A15 V3Au in Pm-3n, -2.4% biaxial strain in the (001) plane; hybrid DFT (HSE06); computed bandgap 0.00 eV [expt.: unstrained V3Au (A15, Pm-3n): band gap 0 eV (a metal, no gap)]